Calculated properties

| Crystal | Space group | Case | Method | Remark | Result |
|---|---|---|---|---|---|
| SnI2O6F2 | P21 | sheet, 2 layers | HSE06+D3 | doubtful | ionization energy 8.03 eV |
| BaLaBi | I4/mmm | neutral La vacancy, 30-atom cell, from the pure elements | DFT-PBEsol | - | formation energy 0.87 eV |
| ordered Sn0.25Ge0.1875Si0.5625 | Pm | neutral native Ge interstitial (Ge_i), 32-atom simulation cell, with respect to the elemental phases | optB86b-vdW | doubtful: it includes the strain energy of another functional's geometry | formation energy 2.74 eV |
| (100) LiAuS2 surface | C2/m | slab thickness = 6.7 Å | MS0 | - | surface energy 0.17 J/m² |